{"formula": "InAlP2 (P-4m2) with Ge replacing 6.25% of the P atoms, i.e. 1.4×10²¹ Ge atoms per cm³", "case": "long-range-ordered alloy, regularly spaced neutral dopants, constrained to the pristine r2SCAN cell, no SO coupling", "xc": "HSE06 on r2SCAN geometries", "remark": "not checked against measurements; its carriers are neither clearly free nor bound; the valence band edge is ill-defined", "calculated minority-channel Ge p gap-level centroid, E − E_VBM [eV]": 0.56, "calculated bottom of the minority-spin Ge p level in the gap above the valence band edge [eV]": 0.45, "calculated top of the spin-minority Ge p states within the gap relative to the valence band maximum [eV]": 0.71, "filling of the minority-spin germanium p level in the gap [%]": 0.0, "fraction on the germanium atom of the minority-spin Ge p level in the gap [%]": 27}